Computed values

| compound | space group | case | method | mean density of states in a window of roughly ±0.4 eV centred on EF [states/eV per atom] |
|---|---|---|---|---|
| NbIrCu4 | F-43m | Ru_Cu, substituted fraction x = 1/16 | r²SCAN | 0.431 |